A (10-10)-oriented surface of BaPt3 (R-3m, no. 166) (t_film = 7.9 Å) was studied in vdW-DF3-opt1 (remark: doubtful: it includes the strain energy of another functional's geometry), where its γ_surf equals 1.60 J/m².
Within TASK, the (100) surface of GaAl2AsSb2 (I-4m2) (4.2 Å film) is found to have a calculated min. direct gap of 2.091 eV.
Within DFT-PBEsol, Ag(Cu)^× (next to 6 Ag and 6 Cu) in Ag2Cu3 (P4_2/m, no. 84) (silver-rich, 30 atoms/cell) is found to have a formation energy of 0.25 eV.
Within DFT-HSE06, K2SrZn2SeS3 (Cm) is found to have a volumetric mass density of 3.278 g/cm³, an average distance from each atom to its closest neighbor of 2.627 Å, an a-axis lattice constant of 15.98 Å, a b-axis length of 4.079 Å, a lattice parameter c of 7.947 Å and a lattice angle β of the conventional cell of 112.7 degrees.
The (11-20) surface of Ag6Cu (R-3m) (4.3 Å film) was studied in DFT-r2SCAN, where its calculated bandgap energy equals 0.00 eV.
Within MACE-MPA-0 (machine-learned potential), Ti8Pb3SiN4 (R-3m, no. 166) is found to have an elastic stiffness coefficient c44 of 50.81 GPa, a maximum zone-centre phonon frequency ω_max of the modelled cell of 509.9 cm⁻¹, a mixing energy relative to Ti2PbN and Ti2SiN in the R-3m structure of 32.45 meV per atom, a polycrystalline Poisson's ratio ν (Hill average) of 0.291, a polycrystalline longitudinal sound velocity of 5.405 km/s and an aggregate shear-wave velocity VS of 2.935 km/s.
Mo(Nb) (15-fold site) in Nb4Cu3 (Cmmm, no. 65) (substitution level 1/16) was studied in DFT-HSE06, where its substitution energy E_sub equals 0.59 eV.
Within AM05+U, Mn(Si) in Mg2SiO4 (magnesium orthosilicate) (Fd-3m, no. 227) (substitution level 1/8) is found to have a total spin moment per cell of 3.002 Bohr magnetons and a maximum local spin moment of 3.164 Bohr magnetons.
The (110) surface of NiSe (P42/mnm) (9.1 Å film) was studied in DFT (LDA), where its calculated bandgap energy equals 0.00 eV.
Within WC, the (100) surface of Fe13Si2 (C2/m) (11.3 Å film) is found to have a calculated bandgap energy of 0.00 eV.
Within rev-vdW-DF2, a nanosheet of FeCoPBr (Pmm2, no. 25) (1-layer) is found to have a cleaving energy of 0.50 J/m².
Hf(Sc) in ScZrRuIn (P4mm, no. 99) (substitution level 1/8) was studied in optB88-vdW (remark: doubtful), where its total spin moment per cell equals 0.001 Bohr magnetons and its maximum local spin moment equals 0.000 Bohr magnetons.